{"compound": "MnFeAs2", "space_group": "C2/m", "system": "(11-1) surface", "method": "DFT-r2SCAN", "work function [eV]": 4.79}
{"compound": "HgInAlTe4", "space_group": "I-4", "system": "temperature: 600, bands: hse06, carriers: holes, doping: 19", "method": "strained cells' levels (r²SCAN, without spin-orbit coupling)", "holes' deformation potential [eV]": 2.9}
{"compound": "Sc2PS", "space_group": "R-3m", "method": "DFT-r2SCAN", "formation energy [eV per atom]": -1.96}
{"compound": "zinc sulfide", "space_group": "No. 62", "method": "r²SCAN+D4", "shear modulus [GPa]": 23, "Young's modulus [GPa]": 57, "experiment": "ZnS (cubic, F-43m): shear modulus = 31.5 GPa; ZnS (zincblende, F-43m): Young's modulus = 75 GPa"}